Calculated properties

Calculations on TaSi4C5 (space group No. 156) with PBEsol (remark: without LO-TO splitting) yield a highest zone-center phonon frequency of 865 cm⁻¹.
With HSE06, we obtain for Cs2Cd2SSe2 (space group C2/m) (-2% biaxial strain in the (100) plane) a lattice constant a of 14.54 Å, a lattice constant b of 4.364 Å, a lattice constant c of 8.636 Å, a density of 4.811 g/cm³, a mean distance to the nearest neighbour of 2.797 Å and a shortest distance from S to its first shell of neighbours of 2.486 Å.
Calculations on YInCO (space group R-3m) with PBEsol yield a bulk modulus of 137 GPa.
With BEEF-vdW, we obtain for ReMoSi (space group No. 189) a density of states within about 0.2 eV of the Fermi level of 0.538 states/eV per atom.
Calculations on TaMo7 (space group P4/mmm) with r2SCAN yield a resistivity at 300 K of 7.0 μΩ cm.
With LDA, we obtain for SnGaSb (space group No. 164) a bulk modulus of 50 GPa.
With PBEsol, we obtain for B3 ZnO (sheared by +2.25% between the [001] and [110] axes) a lowest optical phonon at the zone centre (negative if imaginary) of 383.6 cm⁻¹, a mean lattice thermal conductivity at 300 K of 53.37 W/(m K) and a mean lattice thermal conductivity at 300 K with a single isotope of each element of 59.77 W/(m K). When unstrained ZnO (wurtzite, P63mc) is measured, the thermal conductivity is 0.54 W/(cm K) (approximate value).
Calculations on Sc2SbSe (space group No. 166) with r2SCAN yield a density of states within about 0.2 eV of the Fermi level of 0.479 states/eV per atom, a mean Fermi velocity of 4.957 10⁵ m/s, a Drude plasma energy (mean over directions) of 4.122 eV, a Drude plasma energy (in the basal plane) of 4.191 eV, a Drude plasma energy (along c) of 3.981 eV and a resistivity times mean free path, ρλ (mean over directions) of 16.40 10⁻¹⁶ Ω m².
With r2SCAN, we obtain for Pb3SeTe2 (space group No. 71) a lattice constant a of 4.531 Å, a lattice constant b of 6.434 Å, a lattice constant c of 13.61 Å, a density of 8.002 g/cm³ and a mean distance to the nearest neighbour of 3.163 Å.
With HSE06, we obtain for PbYGe (space group No. 6) an energy of mixing from YGe2 and YPb2 in the Cmcm structure of 74.99 meV/atom.
With PBEsol+D3(BJ), we obtain for PbZn3S4 (space group P-43m) a mean electron effective mass of 0.33 electron masses.
Calculations on Ca2SF2 (space group No. 164) with PBEsol yield a mean electronic relative permittivity of 3.450, a long-wavelength refractive index (mean over directions) of 1.857 and a birefringence (extraordinary less ordinary index) of -0.100.